Calculated properties

[PBEsol (partly with r²SCAN force constants) + T-matrix and Boltzmann transport] AlSb (aluminium antimonide) [#216], phosphorus at the aluminum position (PAl), q = +1, S = 1/2, n_def = 1 × 10²⁰ cm⁻³, no scattering by free electrons or holes (remark: the same calculation in r2SCAN missed its lab check on dopants that give free carriers; leaves out scattering by the defect's spin or reorientation; from a small supercell, whose images affect the defect strongly): phonon thermal conductivity at 300 K with the defect's mass mismatch but unchanged force constants = 40.6 W m-1 K-1
[r²SCAN-D4//ωB97X-D3(BJ)] product complex of the gas-phase ligand exchange Nb((CH3)3CN)(N(CH3)2)3 + SiH2I2 → Nb((CH3)3CN)(N(CH3)2)2I + SiH2IN(CH3)2, singlet state (remark: not checked against measurements): relative enthalpy at 298 K (vs. separated reactants) = -144.4 kJ/mol
[r²SCAN+rVV10] bare InP (110) surface, reaction AsH3(g) → AsH2* + H* (dissociative adsorption; AsH2 goes to the In atom and H to the P atom) at two top atoms that face each other across a trough (bare In and bare P), 1.47 nm² surface cell (remark: charges from the smooth valence density): net Bader charge of the reacting In at the TS = 0.87 e, net Bader charge of the reacting P at the TS = -0.75 e, net Bader charge of the reacting As at the TS = 0.29 e, net Bader charge of the reacting H at the TS = 0.05 e
[r²SCAN+rVV10] β-Si3N4(10-10) surface terminated with 4.5 NH2 and 4.5 NH per nm², band of the wag of NH2 bonded to Si (the higher in wavenumber of 2 such; one mode per cell) at the reacting site after the step N-H* + HfCl4 → N-HfCl3* + HCl, 1.3 nm² supercell (remark: such values missed their lab check in r2SCAN+rVV10; the product may have lower forms): harmonic wavenumber = 767 cm⁻¹
[rev-vdW-DF2 on r²SCAN+rVV10 geometries] vitreous CaMgSi2O6, reaction Mg-O + HF → Mg-F + H-O of one molecule with one Mg-O bond, at one representative 1.97 Å Mg–O bond, attacked Mg coordinated by 4 O, leaving O by 1 Si and 2 Mg at 112° and 125° to that bond (remark: the same calculation in r2SCAN+rVV10 missed its lab check on reaction energies; a learned potential made the glass; other bonds change too; the search is unsure in glasses with a metal; the molecule falls apart with no barrier; the attacked bond doesn't fully break): ΔEr with respect to the isolated gas molecule and the empty glass host (exothermic if < 0) = -0.15 eV
[rev-vdW-DF2] CH3CH(CH3)OH adsorbed on Mo(110) precovered with 5.3 Br per nm², 1.12 nm² cell (remark: the layer rearranges into a higher form than its reference, and a lower one may exist): shortest O-Mo distance (adsorbate O, surface Mo) = 2.24 angstrom, internal C-C bond length of the adsorbate = 1.52 angstrom, d(C–O) in the adsorbate = 1.47 angstrom
[RPBE//rev-vdW-DF2] reaction AlH(CH3)2* → AlH(CH3)* + CH3* on Al-terminated γ-TiAl(110) precovered with 3.7 CH3CH(CH3)O per nm², 1.37 nm² surface supercell (remark: an adsorbed state may be short-lived; the layer rearranges into a higher form than its reference, and a lower one may exist; the search may have missed a lower arrangement of the layer; the barrier may be far too high, as the top wasn't joined to the reactant; no saddle, as the path falls straight to the products; further bonds break past the saddle): barrier along the proposed path, relative to the adsorbed reactant = 1.02 eV
[r²SCAN+rVV10//rev-vdW-DF2] reaction Rh(acac)(cod)* + O* → Rh(cyclo[CH2CH2CHCHCH2CHCHCH])(acac)* + OH* on Rh(111) precovered with 7.6 O per nm², 1.57 nm² cell, acac: acetylacetonate, cod: 1,5-cyclooctadiene (remark: the same calculation in rev-vdW-DF2 missed its lab check on clean surfaces' barriers; the layer rearranges into a higher form than its reference, and a lower one may exist; the layer has a lower arrangement that the search missed; the search may have missed a lower arrangement of the layer; the slab's lower magnetic state isn't used): activation barrier with respect to the separately adsorbed reactants = 1.95 eV
[PBEsol with a finer k-mesh on r²SCAN+rVV10 geometries] short-circuited ZrN(111)/wz-ZnO(0001)/ZrN(111) heterostructure with each electrode terminated by its Zr plane, monodomain film 8 cation layers thick, rock-salt-type ZrN strained into registry with it (remark: the same calculation in HSE06 missed its lab check; an interface reacted; sensitive to the k-mesh; a band edge is near the Fermi level in r2SCAN+rVV10, so carriers may spill into the film): n-type Schottky barrier with polarisation pointing away from the interface = -0.53 eV, Φn (P pointing toward the interface) = -0.33 eV, hole barrier height for polarization directed away from the interface = 1.24 eV, depth of the valence-band maximum below the electrode Fermi level (P toward the interface) = 1.04 eV
[r²SCAN with semicore states] amorphous ternary oxide containing gallium and zinc in a mole ratio of 5 to 1, Zn atom (bonded to 4 O at 1.91 to 2.05 Å), quenched, defect-free, sample ID 6 (remark: such values missed their lab check; a learned potential made the glass): ⁶⁷Zn C_Q = 20.8 MHz
[PBEsol on r²SCAN geometries] B substituting for Ta in amorphous TaB2, sample mean, one value per site (remark: not checked against measurements; a learned potential made the glass): E_sub (vs. bulk B and bulk Ta) = 3.20 eV
[r2SCAN] C dangling bond (backed by three C, a C on a Si site of the top layer) with As in place of the C near the interface of SiO2 on the polar faces of 4H-SiC (model 4), 1.1 Å inside 4H-SiC from interface 1, SiO2/4H-SiC on the (0001) Si face (remark: one site in one model; one charge is only metastable; the same calculation in HSE06 missed its lab check): +1/0 CTL referenced to the 4H-SiC VBM = -0.23 eV, 0/-2 CTL referenced to the 4H-SiC VBM = 3.50 eV